Calculated properties

orthorhombic PbBi2Nb2O9 by HSE06 => calculated bandgap energy 3.45 eV; vs expt.: optical gap = 2.88 eV
orthorhombic K8As2Te (Immm, no. 71) by r2SCAN+SOC => r2SCAN band gap with spin-orbit coupling 0.94 eV